Fe3Ge2Zr in P6_3/mmc, Fe_i⁰, relative to the pure elements, supercell of 36 atoms | DFT-r2SCAN | E_form: 0.82 eV
AsNiZn(0 0 1) surface in P4/nmm, 16.6 Å thick film | DFT (LDA) | workfunction: 4.80 eV